Crystal & Symmetry & Theory & Result \\
\hline
hexagonal Mn2CoBe3 & P6_3/mmc, #194 & r2SCAN & largest atomic moment 3.33 μB; magnetisation 0.00 T; size of the spin polarisation at Fermi level 0.0 %; lead of parallel spins over the best other order -165 meV per magnetic atom \\
monoclinic RbCoCrCl6 & Cm, #8 & r²SCAN+U & largest atomic moment 2.83 μB; magnetisation 0.32 T; lead of parallel spins over the best other order 13 meV per magnetic atom \\
monoclinic Ca2CoO4 & P2_1/c, #14 & r²SCAN+U & largest atomic moment 2.94 μB; magnetisation 0.00 T; lead of parallel spins over the best other order -13 meV per magnetic atom \\
Co3Ni4H3 & R3 & r2SCAN & largest atomic moment 1.86 μB; magnetisation 1.06 T; size of the spin polarisation at Fermi level 55 %; lead of parallel spins over the best other order 87 meV per magnetic atom \\